vanadium in place of silicon close to where SiO2 meets the polar surfaces of the 4H polytype of SiC (in 4H-SiC, 1.3 Å from C-face SiO2/4H-SiC(000-1) interface 2, site coordinated by 4 C) was studied in TASK (remark: one site in one model; includes a wider rearrangement of the stack; not converged with the cell's size), where its effective correlation energy U (charge -1) equals 0.77 eV and its effective correlation energy U (charge -2) equals 0.40 eV.